Relaxed structures from a DFT study of the C vacancy at the Si core of the Frank partial of vacancy type in SiC (P63mc)

They can include metastable forms and reference structures, such as a clean host or a free molecule. Learned potentials proposed many of the starting structures, and made any amorphous part.

The defect in the dipole's cell (C359Si360), relaxed in r2SCAN:
719
Lattice="15.9459 -19.0004 0.0069 16.0182 19.0004 0.1043 0 0 12.3107" pbc="T T T"
Si 14.177 -8.369 0.027
C 14.192 -6.491 0.044
Si 24.799 -8.031 0.066
C 19.475 -6.55 0.053
Si 15.977 -5.931 0.053
C 16.024 -4.061 0.075
C 10.705 -3.712 0.059
Si 17.787 -3.439 0.069
Si 12.544 -3.339 0.084
C 17.863 -1.566 0.08
Si 16.124 -0.937 0.106
C 16.12 0.928 0.115
Si 19.603 1.549 0.089
C 8.987 2.866 0.113
Si 26.563 3.301 0.127
C 14.291 3.411 0.133
C 19.507 3.414 0.104
Si 10.731 3.749 0.139
Si 21.267 3.96 0.102
Si 16.03 4.058 0.113
C 26.596 5.22 0.105
C 10.689 5.608 0.106
Si 7.12 5.75 0.064
C 21.286 5.827 0.104
C 16.009 5.932 0.102
Si 23.085 6.3 0.121
Si 12.457 6.38 0.105
Si 17.771 6.57 0.096
C 7.129 7.658 0.062
C 23.081 8.182 0.102
C 12.468 8.259 0.091
C 17.768 8.462 0.088
Si 10.66 8.689 0.083
Si 15.991 9.08 0.087
C 10.663 10.572 0.068
C 12.685 -1.513 0.153
Si 10.975 -0.87 0.212
Si 14.385 1.551 0.159
C 24.722 2.88 0.228
C 11.039 0.919 0.269
Si 9.219 1.024 0.385
Si 25.062 0.951 0.458
Si 6.356 0.229 1.228
C 7.997 -3.323 1.411
Si 4.459 -2.307 1.434
C 4.496 -0.358 1.363
C 16.795 -16.749 1.502
C 18.624 -14.197 1.532
C 13.254 -14.019 1.535
Si 15.046 -13.476 1.534
C 9.729 -11.117 1.542
C 7.944 -8.398 1.52
Si 11.512 -8.154 1.55
C 6.164 -5.68 1.489
Si 7.969 -5.23 1.473
C 2.63 -2.902 1.467
Si 24.077 -0.949 1.501
Si 0.802 0.327 1.468
Si 27.29 0.634 1.524
C 6.352 2.286 1.483
Si 2.673 2.881 1.488
Si 20.411 -13.515 1.552
C 15.049 -11.562 1.553
C 20.404 -11.585 1.574
Si 18.61 -10.994 1.564
Si 13.286 -10.828 1.551
C 18.598 -9.095 1.577
C 13.264 -8.935 1.561
C 23.925 -8.74 1.6
Si 16.829 -8.456 1.574
Si 22.121 -8.295 1.589
C 16.84 -6.567 1.59
C 22.122 -6.421 1.593
C 11.516 -6.271 1.56
Si 18.605 -5.936 1.593
Si 13.335 -5.835 1.585
Si 23.871 -5.678 1.598
C 18.638 -4.063 1.605
C 13.392 -3.985 1.618
C 23.852 -3.842 1.595
Si 15.176 -3.419 1.618
Si 20.387 -3.404 1.597
Si 9.815 -3.014 1.601
Si 25.479 -2.864 1.582
C 29.113 -2.924 1.609
C 15.27 -1.554 1.648
C 20.476 -1.541 1.597
Si 18.718 -0.938 1.615
C 30.912 -0.3 1.605
C 18.687 0.927 1.602
Si 16.95 1.563 1.639
Si 29.23 3.057 1.639
Si 8.039 3.31 1.628
C 16.891 3.439 1.649
Si 18.638 4.055 1.637
C 8.031 5.221 1.614
C 13.37 5.845 1.646
C 18.641 5.93 1.634
Si 25.753 5.981 1.65
Si 9.778 6.102 1.638
Si 15.124 6.54 1.639
Si 20.417 6.501 1.633
C 9.798 7.987 1.624
Si 7.983 8.381 1.603
C 15.122 8.426 1.628
C 20.419 8.384 1.627
Si 23.996 8.71 1.637
Si 13.328 8.948 1.627
Si 18.656 9.075 1.624
C 13.317 10.849 1.613
C 18.642 10.974 1.614
Si 11.509 11.312 1.606
Si 22.203 11.408 1.615
Si 16.859 11.634 1.612
C 11.494 13.232 1.599
C 16.842 13.557 1.601
Si 13.218 14.098 1.603
Si 18.64 14.173 1.592
Si 14.978 16.76 1.594
Si 13.543 -0.916 1.687
C 13.562 0.927 1.711
Si 22.157 1.496 1.73
C 27.429 2.582 1.667
C 11.676 3.323 1.687
C 22.097 3.339 1.664
Si 23.895 3.73 1.699
Si 13.407 3.993 1.669
C 23.94 5.596 1.656
C 9.947 -1.181 1.782
Si 11.824 1.508 1.779
C 8.762 -0.071 2.036
C 7.283 -0.565 2.61
Si 7.181 -2.514 2.906
Si 3.57 0.306 2.938
C 8.83 -5.957 3.03
Si 5.313 -4.951 3.021
C 5.347 -3.006 2.981
C 1.725 -0.324 2.99
C 3.592 2.238 3.016
Si 5.408 2.909 3.033
C 14.057 -16.682 3.064
Si 15.887 -16.094 3.051
C 15.921 -14.169 3.07
Si 17.719 -13.553 3.075
Si 12.384 -13.3 3.077
C 17.72 -11.635 3.098
C 12.384 -11.388 3.089
Si 15.946 -10.967 3.096
Si 21.267 -10.88 3.119
Si 10.636 -10.579 3.082
C 15.935 -9.072 3.109
C 21.253 -8.99 3.122
C 10.598 -8.686 3.084
Si 14.176 -8.369 3.105
Si 19.473 -8.431 3.118
Si 24.796 -8.027 3.139
Si 8.845 -7.858 3.058
C 14.192 -6.49 3.122
C 19.48 -6.541 3.13
C 24.796 -6.151 3.136
Si 15.977 -5.93 3.131
Si 21.235 -5.856 3.131
Si 10.658 -5.576 3.098
Si 26.509 -5.237 3.133
C 21.25 -3.986 3.136
C 10.706 -3.711 3.137
Si 17.787 -3.438 3.147
Si 22.985 -3.281 3.129
C 26.466 -3.29 3.124
Si 28.141 -2.31 3.136
C 23.132 -1.367 3.134
C 28.007 -0.24 3.138
Si 29.957 0.372 3.138
C 5.387 4.873 3.083
Si 7.12 5.75 3.142
C 7.129 7.659 3.14
C 10.66 10.574 3.144
C 14.147 13.501 3.141
C 19.529 13.504 3.134
Si 15.93 14.191 3.138
C 15.905 16.12 3.13
Si 17.73 16.751 3.111
C 16.024 -4.06 3.153
Si 12.544 -3.338 3.161
C 17.862 -1.563 3.159
C 12.687 -1.512 3.231
Si 16.123 -0.934 3.183
Si 21.311 -0.909 3.152
C 16.114 0.932 3.191
C 21.143 0.912 3.152
Si 14.38 1.552 3.235
Si 19.456 1.557 3.161
C 8.988 2.866 3.191
Si 26.546 3.315 3.211
C 14.288 3.412 3.21
C 19.471 3.427 3.18
Si 10.732 3.749 3.216
Si 21.229 4 3.182
Si 16.026 4.059 3.19
C 26.602 5.236 3.186
C 10.689 5.609 3.183
C 16.009 5.933 3.179
C 21.271 5.854 3.177
Si 23.078 6.308 3.189
Si 12.457 6.38 3.182
Si 17.77 6.572 3.173
C 23.08 8.187 3.176
C 12.467 8.26 3.168
C 17.768 8.464 3.165
Si 10.659 8.69 3.16
Si 21.324 8.947 3.167
Si 15.991 9.081 3.164
C 21.305 10.84 3.155
C 15.974 10.984 3.153
Si 14.174 11.559 3.15
Si 19.539 11.583 3.15
Si 10.977 -0.87 3.29
C 11.04 0.919 3.346
C 24.7 3.087 3.269
Si 9.221 1.024 3.463
Si 24.109 1.377 3.576
Si 6.357 0.229 4.305
C 4.496 -0.358 4.439
C 7.997 -3.323 4.489
C 2.63 -2.903 4.543
Si 4.459 -2.308 4.511
Si 0.788 0.326 4.539
C 16.79 -16.752 4.58
C 18.623 -14.199 4.609
C 13.235 -14.04 4.613
Si 15.035 -13.489 4.613
Si 20.41 -13.516 4.629
C 15.043 -11.57 4.63
C 9.732 -11.107 4.621
Si 18.61 -10.994 4.641
Si 13.286 -10.826 4.629
C 13.264 -8.934 4.639
C 7.943 -8.397 4.598
Si 11.511 -8.153 4.628
C 11.516 -6.27 4.638
C 6.164 -5.68 4.567
Si 7.969 -5.23 4.551
Si 22.026 1.544 4.645
C 6.352 2.286 4.561
Si 2.671 2.878 4.566
C 20.404 -11.585 4.651
C 18.598 -9.094 4.653
C 23.924 -8.739 4.675
Si 16.829 -8.456 4.652
Si 22.118 -8.299 4.665
C 16.84 -6.567 4.668
C 22.114 -6.43 4.67
Si 18.606 -5.937 4.671
Si 13.335 -5.834 4.662
Si 23.858 -5.694 4.672
C 18.638 -4.064 4.683
C 13.393 -3.984 4.696
C 23.83 -3.869 4.672
Si 15.176 -3.418 4.696
Si 20.387 -3.407 4.679
Si 9.816 -3.014 4.679
Si 25.483 -2.955 4.677
C 29.099 -2.918 4.676
C 15.27 -1.553 4.727
C 20.466 -1.551 4.688
Si 24.198 -1.095 4.709
Si 18.707 -0.936 4.701
C 30.88 -0.302 4.672
Si 27.144 0.548 4.715
C 18.638 0.928 4.707
Si 16.92 1.564 4.736
C 27.365 2.517 4.733
Si 29.19 3.025 4.712
Si 8.039 3.309 4.705
C 16.881 3.442 4.732
C 22.056 3.393 4.725
Si 13.406 3.993 4.748
Si 18.625 4.062 4.721
C 8.031 5.221 4.692
C 23.929 5.646 4.748
C 13.371 5.845 4.724
C 18.637 5.936 4.716
Si 25.754 5.995 4.728
Si 9.778 6.102 4.715
Si 15.124 6.54 4.718
Si 20.413 6.511 4.717
C 9.798 7.987 4.701
Si 7.983 8.38 4.68
C 15.122 8.427 4.706
C 20.418 8.391 4.708
Si 23.994 8.712 4.716
Si 13.328 8.948 4.704
Si 18.655 9.077 4.703
C 13.316 10.85 4.69
C 18.642 10.975 4.692
Si 11.507 11.313 4.679
Si 22.202 11.409 4.693
Si 16.858 11.635 4.689
C 11.488 13.235 4.666
C 16.842 13.556 4.677
Si 13.213 14.1 4.675
Si 18.64 14.172 4.67
Si 14.966 16.759 4.666
Si 13.544 -0.915 4.765
C 25.206 0.475 4.826
C 13.562 0.928 4.791
C 11.676 3.323 4.765
Si 23.859 3.806 4.787
C 9.948 -1.18 4.86
Si 11.824 1.508 4.858
C 8.763 -0.071 5.114
C 7.284 -0.564 5.687
Si 7.181 -2.514 5.983
Si 3.569 0.305 6.012
C 14.044 -16.692 6.137
Si 15.878 -16.098 6.126
C 15.917 -14.173 6.147
Si 8.845 -7.859 6.136
C 8.83 -5.958 6.109
Si 5.313 -4.951 6.098
C 5.347 -3.006 6.058
C 1.721 -0.325 6.061
C 3.592 2.237 6.093
Si 5.408 2.909 6.11
Si 17.717 -13.556 6.152
Si 12.383 -13.303 6.157
C 17.719 -11.636 6.174
C 12.384 -11.389 6.166
Si 15.943 -10.97 6.172
Si 21.266 -10.882 6.197
Si 10.637 -10.577 6.161
C 15.935 -9.075 6.186
C 21.252 -8.993 6.2
C 10.599 -8.685 6.163
Si 14.176 -8.369 6.182
Si 19.472 -8.433 6.196
Si 24.797 -8.033 6.214
C 14.192 -6.49 6.199
C 19.477 -6.545 6.208
C 24.796 -6.16 6.209
Si 15.977 -5.931 6.209
Si 21.232 -5.865 6.211
Si 10.658 -5.577 6.176
Si 26.516 -5.257 6.216
C 16.023 -4.06 6.231
C 21.245 -4 6.217
C 10.706 -3.711 6.214
Si 17.786 -3.439 6.226
Si 12.544 -3.338 6.239
Si 22.98 -3.31 6.222
C 26.483 -3.327 6.214
Si 28.149 -2.324 6.222
C 17.859 -1.566 6.242
C 23.136 -1.411 6.239
Si 21.333 -0.916 6.216
C 28.032 -0.267 6.241
Si 29.951 0.358 6.224
C 21.197 0.913 6.176
Si 19.482 1.555 6.232
C 5.387 4.873 6.16
Si 7.12 5.749 6.219
C 7.129 7.658 6.216
C 12.468 8.259 6.246
C 17.769 8.465 6.245
Si 10.66 8.689 6.237
Si 21.322 8.952 6.249
Si 15.991 9.081 6.243
C 10.662 10.572 6.22
C 21.304 10.842 6.234
C 15.973 10.984 6.23
Si 14.173 11.558 6.226
Si 19.539 11.584 6.229
C 14.145 13.5 6.214
C 19.529 13.504 6.211
Si 15.928 14.19 6.213
C 15.902 16.119 6.201
Si 17.728 16.75 6.185
C 12.687 -1.511 6.309
Si 16.12 -0.934 6.266
C 16.104 0.931 6.285
Si 14.375 1.552 6.323
C 8.989 2.866 6.269
C 24.693 3.088 6.32
Si 26.541 3.316 6.275
C 14.286 3.412 6.291
C 19.473 3.426 6.258
Si 10.733 3.749 6.295
Si 21.226 4.006 6.262
Si 16.024 4.06 6.274
C 26.602 5.239 6.265
C 10.69 5.608 6.261
C 16.008 5.933 6.259
C 21.27 5.859 6.264
Si 23.073 6.325 6.282
Si 12.458 6.379 6.261
Si 17.769 6.574 6.256
C 23.078 8.198 6.261
Si 10.977 -0.869 6.368
C 11.042 0.919 6.426
Si 9.222 1.024 6.541
Si 24.442 1.269 6.497
Si 6.357 0.229 7.381
C 4.495 -0.358 7.514
C 6.164 -5.68 7.645
Si 7.969 -5.23 7.629
C 7.997 -3.323 7.567
C 2.63 -2.903 7.619
Si 4.458 -2.308 7.587
Si 0.796 0.324 7.613
Si 22.148 1.509 7.63
C 6.352 2.286 7.638
Si 2.67 2.878 7.642
C 16.79 -16.753 7.655
C 18.622 -14.2 7.686
C 13.237 -14.041 7.691
Si 15.035 -13.49 7.691
Si 20.41 -13.517 7.706
C 15.044 -11.571 7.708
C 20.403 -11.587 7.728
C 9.732 -11.109 7.698
Si 18.609 -10.996 7.718
Si 13.286 -10.826 7.707
C 18.597 -9.096 7.731
C 13.265 -8.934 7.717
Si 16.828 -8.458 7.729
C 7.944 -8.397 7.678
Si 22.118 -8.305 7.743
Si 11.512 -8.153 7.706
C 16.84 -6.568 7.745
C 22.115 -6.437 7.748
C 11.516 -6.27 7.716
Si 18.605 -5.938 7.749
Si 13.335 -5.835 7.74
C 30.904 -0.306 7.745
C 11.494 13.221 7.749
Si 18.639 14.172 7.747
Si 14.975 16.755 7.742
C 23.925 -8.744 7.752
Si 23.863 -5.711 7.752
C 18.638 -4.065 7.762
C 13.392 -3.985 7.774
C 23.839 -3.892 7.754
Si 15.175 -3.419 7.775
Si 20.387 -3.407 7.756
Si 9.815 -3.014 7.757
Si 25.491 -2.973 7.756
C 29.111 -2.932 7.755
C 15.268 -1.554 7.808
C 20.476 -1.548 7.758
Si 24.217 -1.106 7.801
Si 13.543 -0.915 7.846
Si 18.718 -0.939 7.778
Si 27.191 0.524 7.827
C 18.672 0.926 7.782
Si 16.942 1.562 7.815
C 27.372 2.513 7.806
Si 29.194 3.022 7.788
Si 8.039 3.309 7.783
C 11.677 3.323 7.845
C 16.888 3.44 7.812
C 22.089 3.355 7.781
Si 13.407 3.992 7.829
Si 18.634 4.057 7.801
C 8.032 5.221 7.769
C 23.937 5.629 7.828
C 13.371 5.844 7.803
C 18.64 5.932 7.797
Si 25.758 5.991 7.808
Si 9.778 6.101 7.793
Si 15.125 6.539 7.797
Si 20.415 6.507 7.802
C 9.799 7.986 7.778
Si 7.984 8.378 7.757
C 15.123 8.425 7.784
C 20.418 8.388 7.79
Si 23.996 8.711 7.799
Si 13.329 8.946 7.782
Si 18.656 9.076 7.784
C 13.319 10.846 7.767
C 18.642 10.975 7.77
Si 11.51 11.305 7.759
Si 22.202 11.409 7.772
Si 16.858 11.634 7.767
C 16.841 13.556 7.754
Si 13.217 14.092 7.753
C 9.947 -1.18 7.937
C 13.563 0.927 7.877
Si 11.824 1.508 7.94
Si 23.881 3.78 7.855
C 25.26 0.449 7.971
C 8.762 -0.071 8.191
C 7.283 -0.564 8.764
C 5.346 -3.006 9.136
Si 7.18 -2.514 9.061
C 1.73 -0.324 9.136
Si 3.572 0.305 9.089
C 14.056 -16.693 9.213
Si 15.884 -16.097 9.203
C 15.92 -14.172 9.225
Si 17.718 -13.555 9.229
Si 12.387 -13.304 9.234
C 12.385 -11.39 9.243
Si 10.637 -10.58 9.239
C 10.599 -8.687 9.241
Si 8.846 -7.858 9.215
C 8.83 -5.957 9.187
Si 5.313 -4.951 9.176
C 21.281 0.91 9.224
C 3.593 2.238 9.169
Si 5.409 2.909 9.187
C 5.387 4.873 9.237
C 17.72 -11.636 9.252
Si 15.944 -10.97 9.25
Si 21.266 -10.884 9.274
C 15.935 -9.075 9.264
C 21.252 -8.997 9.278
Si 14.176 -8.37 9.26
Si 19.472 -8.435 9.274
Si 24.8 -8.04 9.293
C 14.192 -6.491 9.277
C 19.477 -6.547 9.286
C 24.802 -6.172 9.288
Si 15.977 -5.931 9.286
Si 21.232 -5.868 9.288
Si 10.658 -5.577 9.254
Si 26.522 -5.262 9.296
C 16.024 -4.061 9.308
C 21.245 -4.002 9.294
C 10.705 -3.712 9.292
Si 17.786 -3.439 9.304
Si 12.543 -3.338 9.317
Si 22.987 -3.328 9.297
C 26.495 -3.332 9.293
Si 28.172 -2.334 9.299
C 17.861 -1.565 9.317
C 23.149 -1.433 9.309
Si 16.124 -0.936 9.343
Si 21.352 -0.921 9.285
C 28.118 -0.279 9.31
Si 29.993 0.353 9.297
Si 19.546 1.547 9.297
C 8.987 2.866 9.346
C 19.496 3.417 9.332
Si 21.257 3.974 9.331
C 26.608 5.234 9.343
C 10.689 5.608 9.339
Si 7.121 5.749 9.296
C 21.281 5.836 9.339
C 16.01 5.931 9.338
Si 12.457 6.379 9.339
Si 17.771 6.57 9.334
C 7.13 7.658 9.295
C 23.082 8.18 9.342
C 12.469 8.257 9.324
C 17.769 8.462 9.323
Si 10.662 8.686 9.316
Si 21.326 8.945 9.329
Si 15.992 9.08 9.321
C 10.665 10.568 9.301
C 21.306 10.838 9.313
C 15.975 10.983 9.308
Si 14.175 11.556 9.305
Si 19.54 11.583 9.307
C 14.148 13.497 9.294
C 19.529 13.504 9.289
Si 15.93 14.189 9.292
C 15.909 16.117 9.28
Si 17.733 16.751 9.263
C 12.684 -1.513 9.387
Si 10.975 -0.87 9.446
C 16.127 0.93 9.367
Si 14.388 1.551 9.403
C 24.718 3.062 9.402
Si 26.56 3.309 9.352
C 14.292 3.411 9.37
Si 10.731 3.749 9.373
Si 16.03 4.057 9.353
Si 23.084 6.297 9.366
C 11.038 0.918 9.503
Si 9.219 1.024 9.619
Si 24.516 1.238 9.625
Si 6.356 0.229 10.46
C 7.996 -3.323 10.644
C 4.495 -0.358 10.594
C 16.797 -16.75 10.732
C 6.164 -5.68 10.722
Si 7.969 -5.23 10.706
C 2.63 -2.902 10.699
Si 4.459 -2.307 10.666
Si 0.811 0.325 10.691
Si 22.226 1.482 10.717
C 6.352 2.286 10.716
Si 2.674 2.88 10.719
C 18.625 -14.198 10.764
C 13.241 -14.041 10.769
Si 15.039 -13.487 10.769
Si 20.412 -13.516 10.784
C 15.044 -11.57 10.787
C 20.405 -11.585 10.807
C 9.729 -11.117 10.775
Si 18.611 -10.995 10.796
Si 13.286 -10.828 10.785
C 18.598 -9.096 10.808
C 13.265 -8.936 10.795
C 23.926 -8.742 10.834
Si 16.829 -8.457 10.806
C 7.944 -8.398 10.754
Si 22.117 -8.307 10.821
Si 11.512 -8.154 10.784
C 16.84 -6.568 10.822
C 22.113 -6.442 10.826
C 11.516 -6.271 10.793
Si 18.605 -5.938 10.826
Si 13.335 -5.835 10.818
Si 23.864 -5.724 10.827
C 18.639 -4.065 10.838
C 23.84 -3.915 10.826
Si 20.388 -3.405 10.831
Si 9.814 -3.014 10.834
Si 25.49 -2.991 10.831
C 29.123 -2.932 10.835
C 20.473 -1.54 10.827
C 30.934 -0.303 10.823
C 8.031 5.221 10.847
Si 7.984 8.379 10.837
C 13.318 10.848 10.846
C 18.643 10.973 10.847
Si 11.509 11.309 10.841
Si 22.203 11.408 10.849
Si 16.859 11.633 10.845
C 11.494 13.229 10.835
C 16.842 13.556 10.833
Si 13.221 14.093 10.834
Si 18.64 14.172 10.825
Si 14.987 16.758 10.822
C 13.392 -3.986 10.851
Si 15.175 -3.42 10.852
C 15.268 -1.556 10.882
Si 24.224 -1.136 10.859
Si 13.543 -0.917 10.921
Si 18.724 -0.94 10.85
Si 27.284 0.491 10.862
C 13.561 0.926 10.948
C 18.735 0.927 10.866
Si 16.977 1.562 10.895
C 27.392 2.502 10.885
Si 29.207 3.024 10.866
Si 8.038 3.31 10.86
C 11.676 3.323 10.921
C 22.107 3.328 10.864
C 16.901 3.437 10.889
Si 13.407 3.992 10.905
Si 18.649 4.048 10.876
C 23.948 5.583 10.921
C 13.37 5.844 10.88
C 18.645 5.925 10.873
Si 25.757 5.981 10.884
Si 9.778 6.102 10.871
Si 15.124 6.539 10.874
Si 20.422 6.494 10.876
C 9.799 7.986 10.857
C 15.122 8.426 10.862
C 20.42 8.379 10.866
Si 23.997 8.709 10.875
Si 13.328 8.947 10.86
Si 18.658 9.073 10.86
C 9.946 -1.181 11.015
C 25.407 0.344 10.998
Si 11.823 1.508 11.014
Si 23.905 3.708 10.955
C 8.761 -0.071 11.269
C 7.282 -0.564 11.843
Si 7.18 -2.514 12.139
C 5.346 -3.006 12.214
C 1.729 -0.323 12.221
Si 3.572 0.306 12.171
C 3.593 2.239 12.249
C 14.068 -16.683 12.295
Si 15.892 -16.091 12.28
C 15.926 -14.167 12.302
Si 17.722 -13.552 12.307
Si 12.385 -13.309 12.31
C 17.722 -11.634 12.33
C 12.38 -11.394 12.321
Si 15.947 -10.966 12.327
Si 10.634 -10.582 12.315
C 15.936 -9.072 12.341
C 10.598 -8.689 12.318
Si 8.846 -7.858 12.291
C 8.83 -5.958 12.264
Si 10.658 -5.577 12.331
Si 5.313 -4.951 12.254
C 23.088 -1.49 12.322
Si 5.409 2.909 12.265
C 5.388 4.874 12.316
Si 17.733 16.752 12.344
Si 21.267 -10.881 12.354
C 21.253 -8.992 12.358
Si 19.471 -8.435 12.352
C 24.8 -6.157 12.375
Si 21.228 -5.871 12.364
Si 26.519 -5.242 12.381
C 21.236 -4.012 12.368
Si 22.973 -3.344 12.356
C 26.493 -3.299 12.378
Si 28.186 -2.321 12.375
Si 21.346 -0.928 12.359
C 28.184 -0.266 12.367
Si 30.02 0.359 12.371
C 21.419 0.913 12.377
Si 21.326 8.946 12.402
C 21.306 10.838 12.389
C 15.975 10.984 12.386
Si 14.175 11.558 12.384
Si 19.54 11.583 12.384
C 14.148 13.499 12.375
C 19.529 13.504 12.367
Si 15.931 14.19 12.372
C 15.909 16.12 12.363
